With DFT (r2SCAN), we obtain for the (111) surface of YCoSi2 in Cmcm (no spin) a specific surface energy of 1.63 J/m².
Calculations on Th2MnCoC2H2 in P42/mnm with DFT (r2SCAN) yield a maximum on-site magnetic moment of 1.79 μ_B.
Calculations on Ca2La3Ge5 in Cmcm with DFT (r2SCAN) (remark: the magnetic order is undecided) yield a maximum on-site magnetic moment of 0.12 μ_B, a spontaneous magnetization of 0.01 T and an absolute spin polarisation at the Fermi level of 2 %.
Calculations on Sn3O2 in P21 with r2SCAN+rVV10 yield a magnetic moment of 0.00 μ_B/atom.
With hybrid DFT (HSE06), we obtain for BaMgSbF in P4/nmm a theoretical E_gap of 1.75 eV.
With DFT (r2SCAN), we obtain for the (-111) surface of Y2Zr2O7 in P-1 a specific surface energy of 1.05 J/m².
With hybrid DFT (HSE06), we obtain for Zn2Be3O3Te2 in P321 a theoretical direct gap Eg^dir of 1.31 eV.
Calculations on LiRuO3 in R-3 with DFT (r2SCAN) yield a magnetic moment of 0.00 μ_B/atom.
Calculations on Mg9Nb7O24 in R3 with DFT (r2SCAN) yield a G-modulus of 82 GPa and an elastic modulus (E) of 213 GPa.
With r2SCAN+rVV10, we obtain for Bi2Al4O8(O2) in Pnma (spin polarisation off) a theoretical E_gap of 3.38 eV.
With DFT (r2SCAN), we obtain for ordered Hg0.5Zn0.5As2 in C2 a density ρ of 6.48 g/cc, an energy above the lowest-energy combination of other phases of 49 meV per atom and a cohesive energy of the solid of 2.30 eV/atom.
Calculations on TlRuO3 in R-3 with DFT (r2SCAN) yield a maximum on-site magnetic moment of 1.35 μ_B, a spontaneous magnetization of 0.00 T and a min(E_non-FM) − EFM of -253.2 meV per magnetic atom.
With r2SCAN+rVV10, we obtain for post-perovskite CaPtO3 a magnetic moment of 0.00 μ_B/atom.
Calculations on SrV3NSe4 in Pm with DFT (r2SCAN) (remark: the magnetic order is undecided) yield a magnetic moment of 0.00 μ_B/atom.
Calculations on TiAsO3 in Fmm2 with r2SCAN+U+rVV10 yield a magnetic moment of 0.00 μ_B/atom.
With DFT (r2SCAN), we obtain for Ca3TiOS4 in C2/m a theoretical E_gap of 0.00 eV.
Calculations on Al3C2 in P-3m1 with DFT (r2SCAN) yield a formation energy of -0.18 eV/atom.
With DFT (LDA), we obtain for MnTa19Nb4S16 in Pm a formation energy of -0.82 eV/atom.
With r2SCAN+U, we obtain for Ti2TcO6 in P-421m (remark: not an altermagnet, but too close in energy to one to be ranked) a current spin polarization along the optimal direction of 0.00 %, a max. AM spin splitting of 0.00 eV and a mean altermagnetic spin-splitting energy ⟨ΔE⟩ of 0.000 eV.
Calculations on BaLa2MnO6 in F-43m with r2SCAN+U yield a maximum on-site magnetic moment of 2.60 μ_B, a spontaneous magnetization of 0.00 T and a min(E_non-FM) − EFM of -7 meV per magnetic atom.
With DFT (r2SCAN), we obtain for CuGa2RhS5 in P21/m a volume of 19.2 Å^3/atom.
With DFT (r2SCAN), we obtain for K3CuSb2 in P21 a formation energy of -0.43 eV/atom.
With r2SCAN+rVV10, we obtain for La2Yb2Te5 in C2/m a formation energy of -1.81 eV/atom.
Calculations on NaBaTaVO6 in P4/nmm with hybrid DFT (HSE06) yield a theoretical direct gap Eg^dir of 1.90 eV.